Calculations on the neutral carbon vacancy (V_{C}) in Al2CS (R-3m, #166) (28-atom cell, chemical potentials of the pure elements) with GGA-PBE (remark: doubtful: it includes the strain energy of another functional's geometry) yield an energy of formation of 2.1 eV.
With GGA-PBE, we obtain for the neutral hafnium vacancy (V_{Hf}) in HfZr2TiN4 (R3m, #160) (32-atom cell, chemical potentials of the pure elements) (remark: doubtful: it includes the strain energy of another functional's geometry) an energy of formation of 2.7 eV.
Calculations on the neutral scandium vacancy (V_{Sc}) in SrSc2ZrO6 (Pmc21, #26) (40-atom cell, chemical potentials of the pure elements) with MACE-MPA-0 (machine-learned potential) yield an energy of formation of 10.6 eV.
With r²SCAN, we obtain for a neutral Ti vacancy in TiNbO4 (Pmma) (24-atom cell, from the pure elements) an energy of formation of 3.5 eV.
With DFT-LDA, we obtain for a neutral tellurium-on-indium antisite (Te_{In}) in InGaTe2 (R-3m, #166) (28-atom cell, chemical potentials of the pure elements) (remark: doubtful: it includes the strain energy of another functional's geometry) an energy of formation of 0.8 eV.
Calculations on the neutral oxygen vacancy (V_{O}) in cubic K2Sn2O3 (28-atom cell, chemical potentials of the pure elements) with GGA-PBEsol yield an energy of formation of 4.0 eV.
Calculations on a neutral Ga vacancy (site 2 of 2) in InGaAs2 (R3m) (32-atom cell, from the pure elements) with RPBE (remark: doubtful: it includes the strain energy of another functional's geometry) yield an energy of formation of 2.8 eV.
With SevenNet-0 (machine-learned potential), we obtain for a neutral interstitial fluorine atom (F_{i}) in GeSi5N8 (Pm, #6) (28-atom cell, chemical potentials of the pure elements) an energy of formation of -0.7 eV.
Calculations on the neutral oxygen vacancy (V_{O}) (site 4 of 8) in ZrTi2GeO8 (Pm, #6) (24-atom cell, chemical potentials of the pure elements) with r²SCAN yield an energy of formation of 4.0 eV.
Calculations on the neutral germanium vacancy (V_{Ge}) (next to 3 Co and 6 Ti) in Ti3Co3Ge2Si (P3, #143) (27-atom cell, chemical potentials of the pure elements) with MACE-MPA-0 (machine-learned potential) yield an energy of formation of 3.1 eV.
Calculations on the neutral oxygen vacancy (V_{O}) (site 4 of 5) in CdZn4O5 (Cm, #8) (30-atom cell, chemical potentials of the pure elements) with GGA-PBEsol yield an energy of formation of 3.9 eV.
Calculations on a neutral Mg vacancy in MgCuP (Pnma) (24-atom cell, from the pure elements) with GGA-PBEsol yield an energy of formation of 1.6 eV.
Calculations on a neutral Li interstitial in Ge2N2O (Cmc21) (30-atom cell, from the pure elements) with GGA-PBEsol yield an energy of formation of -0.6 eV.
Calculations on a neutral vacancy (V_{C}) in C (I41/amd, #141) (in-plane strain: -1% biaxial, plane: (001), cell size: 32 atoms, μi = μi(pure element)) with GGA-PBE (remark: doubtful: it includes the strain energy of another functional's geometry) yield an energy of formation of 6.4 eV. As measured, C (graphite, P63/mmc) has a vacancy formation energy of 7 eV (for C).
Calculations on a neutral magnesium-on-zinc antisite (Mg_{Zn}) in MgZnO2 (P3m1, #156) (36-atom cell, chemical potentials of the pure elements) with revTPSS (remark: doubtful: it includes the strain energy of another functional's geometry) yield an energy of formation of -2.6 eV.
Calculations on the neutral aluminum vacancy (V_{Al}) (site 4 of 4) in Al4As3Sb (Cm, #8) (biaxial ε∥ = +1.2%, (10-10) plane in the ordered lattice's basis, cell size 32 atoms, μi at pure-element values) with GGA-PBEsol (remark: doubtful) yield an energy of formation of 3.1 eV.
With GGA-PBE, we obtain for the neutral aluminum vacancy (V_{Al}) in fluorite-type PtAl2 (48-atom cell, Pt-rich growth conditions) an energy of formation of 1.0 eV.
Calculations on a neutral germanium self-interstitial (Ge_{i}) in Sn4GeS3Te2 (Cm, #8) (30-atom cell, chemical potentials of the pure elements) with r²SCAN (remark: doubtful: it includes the strain energy of another functional's geometry) yield an energy of formation of 1.6 eV.
Calculations on the neutral niobium vacancy (V_{Nb}) in NbWSSe3 (P3m1, #156) (24-atom cell, chemical potentials of the pure elements) with PET-MAD-S 1.6 (machine-learned potential) (remark: doubtful: it includes the strain energy of another functional's geometry) yield an energy of formation of 5.1 eV.
With GGA-PBE, we obtain for the neutral zirconium vacancy (V_{Zr}) (4-fold site) in HfZr3O8 (P-42m, #111) (24-atom cell, chemical potentials of the pure elements) (remark: doubtful: it includes the strain energy of another functional's geometry) an energy of formation of 15.8 eV.
Calculations on a neutral Sc vacancy in rock-salt ScN (Fm-3m) (32-atom cell, Sc-rich) with PET-OMat-S (machine-learned potential) yield an energy of formation of 8.9 eV.
Calculations on a neutral Ge vacancy (site 4 of 5) in SnGe5Si2 (P3m1) (32-atom cell, from the pure elements) with GGA-PBE yield an energy of formation of 2.1 eV.
Calculations on the neutral fluorine vacancy (V_{F}) in ReO3-type AlF3 (32-atom cell, F-rich growth conditions) with SevenNet-l3i5 (machine-learned potential) yield an energy of formation of 6.4 eV.
Calculations on the neutral nitrogen vacancy (V_{N}) in ZrN (P63/mmc, #194) (36-atom cell, N-rich growth conditions) with PET-MAD-S 1.6 (machine-learned potential) yield an energy of formation of 3.6 eV.